DFT results

Formula  Case  Functional  Mean Bader charge of Mg [e]  Mean Bader charge of Hf [e]  Mean Bader charge of Zr [e]  Mean Bader charge of O [e]
Hf0.5Zr0.5O2 in the tetragonal P42/nmc structure with Mg replacing 3.12% of the cations, charge-balanced by vacancies on 1.56% of the O sites  epitaxially strained to the (001) plane of the polar phase at -3% biaxial strain, in its own lowest-energy orientation, single Zr16Hf15MgO63 SQS  r2SCAN+rVV10  1.77  2.73  2.69  -1.36